- Pt2NiGe(001) slab (Fmmm, #69), top layer Ge, then 2 Pt and, on the other side, top layer Pt2Ni2, then Ge: r²SCAN mean E_surf 2.00 J/m2, isotropic part of the mean tensile surface stress 3.6 N/m
- SrGa2S4(001) slab (Fddd, #70), top layer half a layer of Sr, then S: r²SCAN mean E_surf 0.53 J/m2, isotropic part of the mean tensile surface stress -0.4 N/m